At the scalar-relativistic r2SCAN level, an isolated Ca⁰–Sr⁰ atom pair (lowest electronic state found, relative to the separate atoms) (remark: not checked against measurements) shows an interaction energy at a separation of 2 Å of 5.183 eV, an interaction energy at a separation of 2.2 Å of 3.050 eV, an interaction energy at a separation of 2.4 Å of 1.931 eV, an interaction energy at a separation of 2.6 Å of 1.299 eV, an interaction energy at a separation of 2.8 Å of 0.948 eV and an interaction energy at a separation of 3 Å of 0.541 eV.

According to scalar-relativistic PBE0, an isolated F⁰–Mn⁰ atom pair (lowest electronic state found, relative to the separate atoms) (remark: not checked against measurements) has an interaction energy at a separation of 0.125 Å of 10960.7 eV, an interaction energy at a separation of 0.15 Å of 7947.4 eV, an interaction energy at a separation of 0.2 Å of 4525.2 eV, an interaction energy at a separation of 0.25 Å of 2804.7 eV, an interaction energy at a separation of 0.3 Å of 1867.3 eV and an interaction energy at a separation of 0.35 Å of 1308.9 eV.

At the scalar-relativistic LDA level, an isolated V⁰–Y⁰ atom pair (lowest electronic state found, relative to the separate atoms) (remark: not checked against measurements) shows an interaction energy at a separation of 0.6 Å of 860.8 eV, an interaction energy at a separation of 0.7 Å of 511.9 eV, an interaction energy at a separation of 0.8 Å of 303.3 eV, an interaction energy at a separation of 0.9 Å of 181.4 eV, an interaction energy at a separation of 1 Å of 112.6 eV and an interaction energy at a separation of 1.1 Å of 69.19 eV.

At the scalar-relativistic r2SCAN level, an isolated pair of neutral Cu and Xe atoms (lowest electronic state found, relative to the separate atoms) (remark: not checked against measurements) shows an interaction energy at a separation of 0.3 Å of 9463.1 eV, an interaction energy at a separation of 0.35 Å of 6363.5 eV, an interaction energy at a separation of 0.4 Å of 4477.0 eV, an interaction energy at a separation of 0.45 Å of 3168.3 eV, an interaction energy at a separation of 0.5 Å of 2262.0 eV and an interaction energy at a separation of 0.6 Å of 1240.4 eV.